DFT results

## reaction Ta((CH3)3CN)(N(CH3)2)3(NH2)* → Ta((CH3)3CN)(N(CH3)2)3* + NH2* on N-terminated ε-TaN(10-11)
rev-vdW-DF2 results
transition-state Ta–N bond length for the bond being broken: 3.40 Å
rigid-slab imaginary frequency at the first-order saddle point, given as a positive number: 38 cm-1
net Bader charge of the adsorbate at the transition state: -0.70 e
ZPE correction to Ea,fwd: -0.01 eV